First-principles data

[r2SCAN+U] La4Cu3MoO12 [P21/m]: average partial charge on lanthanum by Bader partitioning = 2.20 e, average partial charge on copper by Bader partitioning = 1.12 e, average partial charge on molybdenum by Bader partitioning = 2.79 e, average partial charge on oxygen by Bader partitioning = -1.24 e
[DFT (r2SCAN)] NaGdS2 [R-3m]: average partial charge on sodium by Bader partitioning = 0.87 e, average partial charge on gadolinium by Bader partitioning = 1.93 e, average partial charge on sulfur by Bader partitioning = -1.40 e
[r2SCAN+rVV10] Ag5Br4F [R3m]: average partial charge on silver by Bader partitioning = 0.52 e, average partial charge on bromine by Bader partitioning = -0.47 e, average partial charge on fluorine by Bader partitioning = -0.73 e
[r2SCAN+rVV10] C18H12O14Y2 [P-1]: average partial charge on yttrium by Bader partitioning = 2.35 e, average partial charge on hydrogen by Bader partitioning = 0.27 e, average partial charge on carbon by Bader partitioning = 0.56 e, average partial charge on oxygen by Bader partitioning = -1.29 e
[DFT (r2SCAN)] La5Ni2Ga [I4/mcm]: average partial charge on lanthanum by Bader partitioning = 0.92 e, average partial charge on nickel by Bader partitioning = -1.43 e, average partial charge on gallium by Bader partitioning = -1.74 e
[r2SCAN+rVV10] WMoTeSe3 [P3m1]: average partial charge on tungsten by Bader partitioning = 1.19 e, average partial charge on molybdenum by Bader partitioning = 0.84 e, average partial charge on tellurium by Bader partitioning = -0.29 e, average partial charge on selenium by Bader partitioning = -0.58 e
[DFT (r2SCAN)] La3Pd4Ag2 [C2/m]: average partial charge on lanthanum by Bader partitioning = 1.48 e, average partial charge on palladium by Bader partitioning = -0.88 e, average partial charge on silver by Bader partitioning = -0.45 e
[r2SCAN+rVV10] RbTl2CeI8 [P-1]: average partial charge on rubidium by Bader partitioning = 0.87 e, average partial charge on thallium by Bader partitioning = 0.63 e, average partial charge on cerium by Bader partitioning = 1.85 e, average partial charge on iodine by Bader partitioning = -0.50 e
[DFT (r2SCAN)] Ni6RhPd [P4/mmm]: average partial charge on nickel by Bader partitioning = 0.12 e, average partial charge on rhodium by Bader partitioning = -0.32 e, average partial charge on palladium by Bader partitioning = -0.40 e
[r2SCAN+U+rVV10] Rb2MnBr5 [I4mm]: average partial charge on rubidium by Bader partitioning = 0.87 e, average partial charge on manganese by Bader partitioning = 1.37 e, average partial charge on bromine by Bader partitioning = -0.62 e
[DFT (r2SCAN)] Ba2InReO6 [Fm-3m]: average partial charge on barium by Bader partitioning = 1.59 e, average partial charge on indium by Bader partitioning = 2.01 e, average partial charge on rhenium by Bader partitioning = 2.53 e, average partial charge on oxygen by Bader partitioning = -1.29 e
[r2SCAN+rVV10] TaSiSe [P4/nmm]: average partial charge on tantalum by Bader partitioning = 1.34 e, average partial charge on silicon by Bader partitioning = -0.44 e, average partial charge on selenium by Bader partitioning = -0.90 e